Calculated properties

C1 Ge2 Si1 (No. 156), V_C[0] center, cell size N_atoms = 36 | optB88-vdW | DOS within ~0.4 eV of E_F: 0.159 states/eV per atom